Simulation summary

At the r²SCAN level, K₃CuF₇ (P4/mbm, No. 127) shows a transport spin polarisation of -70 %. According to r2SCAN+rVV10 with HSE06 band edges, the Fe(110)/rhombohedral GeTe(112̄0) contact (remark: this method failed a lab check: a barrier's change between two metals on one substrate) has a Schottky barrier height for holes of -0.12 eV. At the r²SCAN level, Mg₇Au₂Sn (I4/mmm, No. 139) shows a gold electric field gradient (V_zz) of 0.50 ×10²¹ V/m², an asymmetry parameter of the electric field gradient at Au of 0.00, an abs(C_Q) for Au of 6.61 MHz and a highest-frequency Au NQR line of 3.30 MHz. At the r2SCAN+rVV10 level, SiO₂(101) (I4̄2d)/cubic GaN(110) shows a work of interfacial separation of 1.90 J m⁻² and an interface dipole potential step ΔV of 1.02 eV. At the r2SCAN+rVV10 level, ZnAl₂O₄(111)/ScAlN₂(100) [wurtzite (11-20)] shows a work of interfacial separation of 2.57 J m⁻² and an interface dipole potential step ΔV of 2.22 eV. According to r²SCAN, Ca₂Ag₂IrO₆ (C2/m, No. 12) has an iridium electric field gradient (V_zz) of -28.9 ×10²¹ V/m², an asymmetry parameter of the electric field gradient at Ir of 0.21, an abs(C_Q) for Ir of 571 MHz and a highest-frequency Ir NQR line of 287 MHz. According to r2SCAN + spin-orbit coupling, FeNi (P6₃/mmc, No. 194) has a magnetocrystalline anisotropy energy per unit volume of -0.34 MJ/m³ and a MCA energy of -0.023 meV per magnetic atom. As measured, FeNi (L1_0, P4/mmm) has a magnetic anisotropy constant of 1.3 MJ/m³ (298 K). According to r²SCAN, the 197Au Mössbauer spectrum of Au2AgGa (P4/mmm) has an electric quadrupole splitting at the gold nucleus of 0.06 mm/s. At the HSE06 + spin-orbit coupling level, p-type conduction in Cu₂CdSiSe₂S₂ (Fmm2, No. 42) shows a Seebeck coefficient (1e+18 cm⁻³ doping, 300 K) of 550 μV/K, a Seebeck coefficient (1e+19 cm⁻³ doping, 300 K) of 358 μV/K, a Seebeck coefficient (1e+20 cm⁻³ doping, 300 K) of 203 μV/K and a Seebeck coefficient (1e+21 cm⁻³ doping, 300 K) of 107 μV/K. At the r2SCAN + spin-orbit coupling level, FePd4Au5 (C2/m) shows a magnetocrystalline anisotropy energy per unit volume of 0.73 MJ/m³, a MCA energy of 0.73 meV per magnetic atom, an anisotropy field of 6.3 T, a magnetic hardness parameter κ of 3.30 and a theoretical limit of the magnetic energy product (BH)_max of 17 kJ/m³. At the r2SCAN+rVV10 level, Ba₂Ca₂Rh (C2/m, No. 12) shows a rhodium electric field gradient (V_zz) of -4.22 ×10²¹ V/m² and an asymmetry parameter of the electric field gradient at Rh of 0.53. At the r2SCAN + spin-orbit coupling level, CoRhIr (P3m1, No. 156) shows an orbital moment μ_L of Rh for spins parallel to the c axis of 0.023 μB, an orbital moment μ_L of Ir for spins parallel to the c axis of 0.023 μB, a m_L(Co) with spins along the a direction of 0.074 μB, a m_L(Rh) with spins along the a direction of 0.023 μB and a m_L(Ir) with spins along the a direction of 0.037 μB. According to r²SCAN, IrPdZn₆ (Pmm2, No. 25) has an iridium electric field gradient (V_zz) of -5.45 ×10²¹ V/m², an asymmetry parameter of the electric field gradient at Ir of 0.80, an abs(C_Q) for Ir of 108 MHz and a highest-frequency Ir NQR line of 59.2 MHz. At the r2SCAN + spin-orbit coupling level, Ba₂CoCuN (P4/mmm, No. 123) shows a magnetocrystalline anisotropy energy per unit volume of -0.47 MJ/m³ and a MCA energy of -0.34 meV per magnetic atom. At the r2SCAN+U level, BiMn3(BO3)4 (C2) shows an rms atomic displacement of bismuth per Cartesian direction at 298 K of 0.078 Å, an rms atomic displacement of manganese per Cartesian direction at 298 K of 0.067 Å, an rms atomic displacement of boron per Cartesian direction at 298 K of 0.073 Å and an rms atomic displacement of oxygen per Cartesian direction at 298 K of 0.087 Å. At the r2SCAN+rVV10 level, Ba₂MgPt (P3m1, No. 156) shows a resistivity–mean free path product along the worst axis of 247 ×10⁻¹⁶ Ω m² and a transport spin polarisation of 39 %.